Calculations on Ga2SbN (#115) with GGA-PBEsol (remark: doubtful: the cell and its end members may not have kept one structure) yield an energy of mixing from GaSb and GaN in the F-43m structure of 458.7 meV/atom.